1. bare anatase TiO2(101), C atom (bonded to 3 H and Al; C-Al 1.97 Å) of intact adsorbed AlMe2Cl, coverage 0.86 per nm²: r2SCAN ΔSCF on r2SCAN+rVV10 geometries (remark: not checked against measurements) C 1s CLS (reference: C bonded to 3 H and Al in AlMe2Cl gas) -1.59 eV, initial-state contribution to the C 1s core-level shift relative to C bonded to 3 H and Al in gaseous AlMe2Cl -0.20 eV, screening (final-state) component of the C 1s XPS shift relative to C bonded to 3 H and Al in free Me2AlCl molecules -1.39 eV
2. clean MgO(100), C atom (in a molecule with no bond to the surface; bonded to 3 C and Ru; one of 2 alike) of intact adsorbed Ru(EtCp)2, adsorption density 0.71 nm⁻²: HSE06 ΔSCF on r2SCAN+rVV10 geometries (remark: not checked against measurements) core-level C 1s binding-energy shift (relative to C bonded to 3 C and Ru in gaseous Ru(EtCp)2) -0.67 eV
3. α-cristobalite SiO2(101) with 2.4 OSiMe3 and 2.4 OH per nm², C atom (in a molecule with no bond to the surface; bonded to 2 C and Si) of intact adsorbed SiPh(OMe)3, coverage 0.61 per nm²: HSE06 ΔSCF on r2SCAN+rVV10 geometries (remark: not checked against measurements; one of several forms of this termination) core-level C 1s binding-energy shift (relative to C bonded to 2 C and Si in gaseous SiPh(OMe)3) -0.23 eV
4. Ir(111), with a quarter layer of O in fcc hollows (2×2), C atom (bonded to 3 C, and to O of the surface) of intact adsorbed (1,3-cyclohexadiene)(methylcyclopentadienyl)iridium, coverage 0.98 per nm²: PBEsol ΔSCF on r2SCAN+rVV10 geometries (remark: not checked against measurements; partly dissociated, with a bond stretched by over 18%; a bond of the surface opens) core-level C 1s binding-energy shift (relative to C bonded to 3 C and Ir in gaseous Ir(MeCp)(chd), after adding the adsorbate-free surface's work function) 0.70 eV